DFT results

Compound & Symmetry & Method & V/N [Å³/atom] \\
\hline
hexagonal CuTaSe$_{2}$ (copper tantalum selenide) & P6$_{3}$mc & r²SCAN & 18.6 \\